| Formula | System | Method | Remark | Charged-state formation energy (q = +1) [eV] | Charged-state formation energy (q = -1) [eV] |
|---|---|---|---|---|---|
| N_O defect in a-In-Ga-Zn-O with a cation ratio of In:Ga:Zn = 1:1:2 | at an O site originally bonded to Ga at 1.79 Å, Ga at 1.85 Å, Zn at 1.94 Å, Fermi level at the conduction band minimum, against ½N2 and ½O2 | r²SCAN | a learned potential made the glass; not checked against measurements, and a related check on crystals missed; one site in one model | 5.13 | 3.78 |